Computed values

crystal  system  theory  remark  quadrupole coupling C_Q of ¹⁷O [MHz]
amorphous InGaZnO4 with a low mass density of 4.75 g cm⁻³  O atom (bonded to 1 In, 1 Ga and 1 Zn; 3.31 Å from the defect) at an O vacancy (charge +2; the missing O was bonded to 2 In, 1 Ga and 1 Zn; nearest metals Ga at 2.1 Å, In at 2.2 Å, In at 2.7 Å, Zn at 2.9 Å and Ga at 3.1 Å)  HSE06 on r²SCAN geometries  such values missed their lab check; a learned potential made the glass; includes a lasting rearrangement of the glass  7.07